crystal	symmetry	system	theory	average nearest-neighbor distance [Å]	film thickness (nucleus to nucleus) [Å]	shortest interatomic contact [Å]
YSc$_{4}$Pd$_{5}$	P4/mmm	(101) surface, film thickness 9.8 Å	r2SCAN	2.742	8.737	2.652